At the r2SCAN level, LuHf2TaO8 (space group Fmm2) shows an electronic permittivity by r2SCAN of 4.60.
At the PBE level, WScC (space group No. 129) shows a net moment of 0.04 μB/atom.
At the r2SCAN level, Eu2(SO4)3 (space group C2) shows a largest atomic moment of 5.97 μB, a magnetisation of 0.45 T and a lead of parallel spins over the best other order of 2 meV per magnetic atom.
At the r²SCAN+rVV10 level, PbRbCsI₆ (space group No. 216) shows an energy of formation of -0.95 eV/atom.
At the r²SCAN+rVV10 level, CaCr2Cl6 (space group P-1) shows a largest atomic moment of 3.40 μB, a magnetisation of 0.00 T and a lead of parallel spins over the best other order of -14 meV per magnetic atom.
According to HSE06, HgAg₃F₃ (space group No. 160) has a calculated band gap of 2.26 eV.
According to r²SCAN+rVV10, KBF2(OH)2 (space group P212121) has a net moment of 0.00 μB/atom.
At the r2SCAN level, WOs2Rh2 (space group Cmcm) shows a volume of 14.2 Å³/atom.
According to r2SCAN, Co₅V₂Si₃ (space group No. 87) has a density of 7.24 g/cm³, an energy above competing phases of 17 meV/atom, a cohesive energy of 5.15 eV/atom and a states at Fermi level of 0.47 per eV per atom.
At the r²SCAN+U level, Ce₅AsTe₂F₈ (space group No. 160) shows a bulk modulus of 87 GPa.
At the r²SCAN+U level, V₄K₂O₁₁ (space group No. 12) (non-spin-polarized) shows a density of 1.94 g/cm³.
At the GW (G0W0@r²SCAN) level, potassium germanium iodide (space group No. 11) (start: r²SCAN) shows a calculated band gap of 3.53 eV.
According to HSE06, TlNaSeS₂ (space group No. 36) has a calculated band gap of 1.22 eV.
At the HSE06 level, tin(IV) fluoride (space group No. 139) shows a calculated least direct gap of 5.86 eV.
At the r²SCAN+rVV10 level, Ni₂MnVSb₂ (space group No. 11) shows a volume of 16.1 Å³/atom.
At the r2SCAN level, KGeP (space group P-43m) shows a density of 2.96 g/cm³, an energy above competing phases of 157 meV/atom and a cohesive energy of 2.96 eV/atom.